DFT results

Formula; Symmetry; Method; Formation energy [eV/atom]; expt.
lanthanum borogermanate stillwellite; P3_1; DFT (r2SCAN); -2.8; -
Cs2HfO3; Cmce; hybrid DFT (HSE06); -2.4; -
HfAl2Si; I4/mmm; DFT (r2SCAN); -0.4; -
Ca4MgSn3; I4/mcm; DFT (r2SCAN); -0.7; -
monoclinic IrKO8S2; C2/m; hybrid DFT (HSE06); -1.4; -
Th3Ni3Sb4; P-4m2; DFT (r2SCAN); -0.7; -
orthorhombic B11C3Li; Ima2; DFT (r2SCAN); -0.2; -
tetragonal BaGeRu2Sc3; I4/mmm; DFT (r2SCAN); -0.4; -
tetragonal Lu2Ru; I4/mmm; DFT (r2SCAN); -0.4; -
cubic Al3CoNb2; P4_332; DFT (r2SCAN); -0.5; -
orthorhombic AsGe8Sb2Te5Zr8; Pmm2; DFT (r2SCAN); -0.8; -
Mg2Ni3Si; P4132; DFT (r2SCAN); -0.4; -
tetragonal Fe6MoSb4; I4/mmm; DFT (r2SCAN); 0.2; -
orthorhombic Bi2RuSr7; Cmc2_1; r2SCAN+rVV10; -0.4; -
MoO2; R3m; r2SCAN+rVV10; -2.1; MoO2 (P21/c): formation enthalpy -142.8 kcal/mol, or -2.064 eV/atom
rhombohedral Al3BC3; R3c; DFT (r2SCAN); -0.1; -